Calculated properties

Li<sub>2</sub>BaHfS<sub>4</sub> [I-42m, No. 121] by r2SCAN shifted to the HSE06 gap -> n(E ⊥ c) at 589 nm 2.23, refractive index for 589 nm light polarised parallel to the c-axis 2.25
NaPbIF<sub>2</sub> [Cmcm, No. 63] by r2SCAN shifted to the HSE06 gap + spin-orbit coupling -> refractive index along the a axis at 589 nm 2.19, n<sub>b</sub>(589 nm) 2.04, refractive index for 589 nm light polarised parallel to the c-axis 2.15
Na<sub>3</sub>DyTm<sub>2</sub>S<sub>6</sub> [C2/m, No. 12] by r2SCAN shifted to the HSE06 gap -> n(589 nm, E ⊥ ab) 2.21, refractive index along the a axis at 589 nm 2.35, n<sub>b</sub>(589 nm) 2.35
Hf<sub>3</sub>Pd<sub>4</sub>Bi<sub>4</sub> [I-42m, No. 121] by r2SCAN shifted to the HSE06 gap -> n(E ⊥ c) at 589 nm 5.14, refractive index for 589 nm light polarised parallel to the c-axis 4.99
BaMgTe<sub>2</sub> [Pnma, No. 62] by r2SCAN+rVV10 shifted to the HSE06 gap -> refractive index along the a axis at 589 nm 2.77, n<sub>b</sub>(589 nm) 2.66, refractive index for 589 nm light polarised parallel to the c-axis 2.70
LiAg<sub>2</sub>RhBr<sub>6</sub> [R3, No. 146] by r2SCAN+rVV10 shifted to the HSE06 gap -> n(E ⊥ c) at 589 nm 2.59, refractive index for 589 nm light polarised parallel to the c-axis 2.52
NaCuF<sub>4</sub> [Cmc2<sub>1</sub>, No. 36] by r2SCAN shifted to the HSE06 gap -> refractive index along the a axis at 589 nm 1.95, n<sub>b</sub>(589 nm) 1.77, refractive index for 589 nm light polarised parallel to the c-axis 1.78
CsLiCeTe<sub>3</sub> [P2<sub>1</sub>/m, No. 11] by r2SCAN+rVV10 shifted to the HSE06 gap -> index of refraction at 8° to the a-axis for a wavelength of 589 nm 2.67, n (λ = 589 nm, E nearly ⊥ ab) 3.01, n<sub>b</sub>(589 nm) 3.34
Rb<sub>5</sub>Li<sub>6</sub>B<sub>11</sub>O<sub>22</sub> [C2, No. 5] by r2SCAN shifted to the HSE06 gap -> n<sub>b</sub>(589 nm) 1.54, n(589 nm) at 31° from c 1.55, index of refraction at 48° to the a-axis for a wavelength of 589 nm 1.57
Bi<sub>2</sub>TeSeBr<sub>2</sub> [P3m1, No. 156] by r2SCAN shifted to the HSE06 gap + spin-orbit coupling -> n(E ⊥ c) at 589 nm 3.79, refractive index for 589 nm light polarised parallel to the c-axis 3.42
K2Co(HPO3)2·2H2O [C2/m] by r2SCAN+U shifted to the HSE06 gap -> n (λ = 589 nm, E nearly ⊥ ab) 1.56, index of refraction at 4° to the a-axis for a wavelength of 589 nm 1.57, n<sub>b</sub>(589 nm) 1.60
Rb<sub>2</sub>Y<sub>2</sub>TeS<sub>3</sub> [P3m1, No. 156] by r2SCAN+rVV10 shifted to the HSE06 gap -> n(E ⊥ c) at 589 nm 2.52, refractive index for 589 nm light polarised parallel to the c-axis 2.32
Ag<sub>6</sub>TaVSe<sub>8</sub> [P-4m2, No. 115] by r2SCAN+rVV10 shifted to the HSE06 gap -> n(E ⊥ c) at 589 nm 2.93, refractive index for 589 nm light polarised parallel to the c-axis 2.89
Co2Nb2O7 [C2/m] by r2SCAN+U shifted to the HSE06 gap -> index of refraction at 22° to the a-axis for a wavelength of 589 nm 2.07, n(589 nm) at 33° from c 2.11, n<sub>b</sub>(589 nm) 2.16
MnHP2O7 [P21/c] by r2SCAN+U shifted to the HSE06 gap -> index of refraction at 34° to the a-axis for a wavelength of 589 nm 1.67, n<sub>b</sub>(589 nm) 1.72, n(589 nm) at 11° from c 1.80
C<sub>18</sub>H<sub>20</sub>CuN<sub>2</sub>O<sub>4</sub> [P-1, No. 2] by r2SCAN+rVV10 shifted to the HSE06 gap -> refractive index for 589 nm light polarised at an angle of 32° to the b-axis 1.54, n(589 nm) at 39° from c 1.88, index of refraction at 41° to the a-axis for a wavelength of 589 nm 2.11
Gd2HgO4 [C2/m] by r2SCAN shifted to the HSE06 gap -> n<sub>b</sub>(589 nm) 2.09, index of refraction at 56° to the a-axis for a wavelength of 589 nm 2.11, n(589 nm) at 24° from c 2.24
Rb<sub>2</sub>AsCl<sub>3</sub>F<sub>2</sub> [P-1, No. 2] by r2SCAN+rVV10 shifted to the HSE06 gap -> n (λ = 589 nm, E nearly ⊥ ab) 1.80, refractive index for 589 nm light polarised at an angle of 29° to the b-axis 1.84, index of refraction at 59° to the a-axis for a wavelength of 589 nm 1.86
TlAc<sub>2</sub>PuO<sub>8</sub> [P2/m, No. 10] by r2SCAN shifted to the HSE06 gap -> index of refraction at 32° to the a-axis for a wavelength of 589 nm 2.19, n<sub>b</sub>(589 nm) 2.36, n(589 nm) at 40° from c 2.45
Na<sub>3</sub>Tm<sub>3</sub>ZrS<sub>8</sub> [R-3m, No. 166] by r2SCAN shifted to the HSE06 gap -> n(E ⊥ c) at 589 nm 2.50, refractive index for 589 nm light polarised parallel to the c-axis 2.28
Cs<sub>4</sub>Rb<sub>2</sub>BiSb [P-6m2, No. 187] by r2SCAN+rVV10 shifted to the HSE06 gap -> n(E ⊥ c) at 589 nm 1.62, refractive index for 589 nm light polarised parallel to the c-axis 2.42
LaGa<sub>3</sub>SnS<sub>7</sub> [P2<sub>1</sub>/c, No. 14] by r2SCAN shifted to the HSE06 gap -> n(589 nm) at 55° from c 2.59, n<sub>b</sub>(589 nm) 2.63, index of refraction at 23° to the a-axis for a wavelength of 589 nm 2.66
Li<sub>4</sub>I<sub>3</sub>Br [Pmn2<sub>1</sub>, No. 31] by r2SCAN+rVV10 shifted to the HSE06 gap -> refractive index along the a axis at 589 nm 1.82, n<sub>b</sub>(589 nm) 1.82, refractive index for 589 nm light polarised parallel to the c-axis 1.83
MgZn<sub>2</sub>Cl<sub>6</sub> [Ibam, No. 72] by r2SCAN+rVV10 shifted to the HSE06 gap -> refractive index along the a axis at 589 nm 1.70, n<sub>b</sub>(589 nm) 1.68, refractive index for 589 nm light polarised parallel to the c-axis 1.68
Tl2CoCl4 [P21/m] by r2SCAN+U+rVV10 shifted to the HSE06 gap -> n<sub>b</sub>(589 nm) 1.97, index of refraction at 589 nm approximately perpendicular to the bc-plane 2.00, n(589 nm) at 3° from c 2.03
SrThN<sub>2</sub> [R-3m, No. 166] by r2SCAN shifted to the HSE06 gap -> n(E ⊥ c) at 589 nm 2.99, refractive index for 589 nm light polarised parallel to the c-axis 2.66
Ag<sub>3</sub>Al<sub>2</sub>F<sub>9</sub> [R-3c, No. 167] by r2SCAN shifted to the HSE06 gap -> n(E ⊥ c) at 589 nm 1.58, refractive index for 589 nm light polarised parallel to the c-axis 1.56
Ga<sub>2</sub>V<sub>3</sub>O<sub>8</sub> [C2/c, No. 15] by r2SCAN+U shifted to the HSE06 gap -> n<sub>b</sub>(589 nm) 2.18, index of refraction at 43° to the a-axis for a wavelength of 589 nm 2.24, n(589 nm) at 43° from c 2.62
PtIrI<sub>6</sub>Br [P312, No. 149] by r2SCAN+rVV10 shifted to the HSE06 gap -> n(E ⊥ c) at 589 nm 2.83, refractive index for 589 nm light polarised parallel to the c-axis 2.74
Fr<sub>2</sub>Al<sub>2</sub>As<sub>2</sub>O<sub>7</sub> [Imm2, No. 44] by r2SCAN shifted to the HSE06 gap -> refractive index along the a axis at 589 nm 1.76, n<sub>b</sub>(589 nm) 1.72, refractive index for 589 nm light polarised parallel to the c-axis 1.76
LiAcI<sub>4</sub> [C2/m, No. 12] by r2SCAN+rVV10 shifted to the HSE06 gap -> index of refraction at 13° to the a-axis for a wavelength of 589 nm 2.02, n<sub>b</sub>(589 nm) 2.05, n(589 nm) at 15° from c 2.10
CsRb2PbBr5 [Immm] by r2SCAN+rVV10 shifted to the HSE06 gap -> refractive index along the a axis at 589 nm 1.96, n<sub>b</sub>(589 nm) 1.82, refractive index for 589 nm light polarised parallel to the c-axis 1.84